Crystal	Space group	System	Functional	Remark	Electron effective mass m* [m_0]
Sb2Si3S9	P6_3/m, No. 176	+1% biaxial strain in the (0001) plane	r2SCAN+D3(BJ)	-	0.82
RbHgCO3F	P-6m2, No. 187	on the lattice of RbCdCO3F	DFT-r2SCAN	-	0.30
CsBrF2	R-3m, No. 166	on the lattice of CsClF2	SCAN	-	1.35
LiAlW2O8	P-3m1, No. 164	-	AM05	-	2.80
Cs2PbHgCl6	Fm-3m, No. 225	-1.2% uniaxial strain along [111]	DFT-PBEsol	doubtful	0.27
delafossite LaCuO2	-	-0.8% biaxial strain in the (10-10) plane	DFT-HSE06	-	0.67
Ga3Se2S	P3m1	+0.75% biaxial strain in the (0001) plane	TASK	doubtful: the cell may not be fully relaxed	0.30
ordered MgS0.25Se0.5Te0.25	C222, No. 21	+1.6% uniaxial strain along [001]	DFT-r2SCAN	-	0.23
ordered MgS0.25Se0.25Te0.5	C2/m, No. 12	-	AM05	doubtful	0.24
MgCdHgS3	C2221	-	r2SCAN+rVV10	-	0.17
C14N2H6TeSe	P1	-	rVV10	doubtful: the cell isn't fully relaxed	0.43
ordered Mg0.5Hg0.5Te	Pmn2_1, No. 31	-1.5% uniaxial strain along [010]	DFT-PBEsol	-	0.07
ordered Ga0.8Al0.2P	R3m, No. 160	+2.4% biaxial strain in the (0001) plane, other dimensions held	DFT-PBEsol	-	0.19
BaAl2Ga2O7	P6_3/m, No. 176	at 3 GPa	DFT-HSE06	-	0.38
C7H7NO2Se4	P2_1/c, No. 14	on the lattice of C7H7NO2S4	rMS-RPBEl	-	2.27
C12H16CdN2O8	C2/m, No. 12	at 3 GPa	r2SCAN+D3(BJ)	-	1.71
InGaS3	Cmc2_1, No. 36	+2.4% biaxial strain in the (010) plane, other dimensions held	PBEsol+D3	-	0.19
Ge3H12AlN	R3m	-	mBJ	doubtful	1.52
Ca2Y3LuO8	Cm, No. 8	-	DFT-PBEsol	-	0.80
AlB4N5	I-4, No. 82	-3% uniaxial strain along [001]	TASK	-	0.43
WCl6	R-3	at 3 GPa	rev-vdW-DF2	doubtful	1.01
C10H2I2O2S2	C2/c	-	DFT (LDA)	doubtful	3.93
KAuS2O8	P-1, No. 2	-	DFT-PBEsol	doubtful	4.24
AlSiGe2C3N	Pm	-	r2SCAN+D3(BJ)-ATM	-	0.36